Calculated properties

| Compound | System | Theory | Hirshfeld atomic charge q of the N reaction center at the transition state [e] | Hirshfeld atomic charge q of the H reaction center at the transition state [e] | Vacuum-referenced highest occupied level of the reacted slab once any volatile product has desorbed [eV] | E<sub>LUMO</sub> − E<sub>vac</sub> of the slab after reaction, with any gaseous byproduct removed [eV] | Post-step minus pre-step surface dipole moment per cell (outward positive, any released gas excluded) [e Å] |
|---|---|---|---|---|---|---|---|
| β-Si3N4(0001) with 6.0 NH2 and 6.0 NH per nm² | reaction N-Zr(C5H5)(NH2)2* + NH3 → N-Zr(NH2)3* + CpH (co-reactant's ligand exchange; following N-H* + ZrCp(NMe2)3 → N-Zr(C5H5)(NMe2)2* + HNMe2 and then N-Zr(C5H5)(NMe2)2* + NH3 → N-Zr(C5H5)(NH2)(NMe2)* + HNMe2 and then N-Zr(C5H5)(NH2)(NMe2)* + NH3 → N-Zr(C5H5)(NH2)2* + HNMe2; the grafted Zr is bonded to one NH of the surface), 1.50 nm² cell | r2SCAN+rVV10 | -0.34 | 0.04 | -4.39 | -0.77 | -0.01 |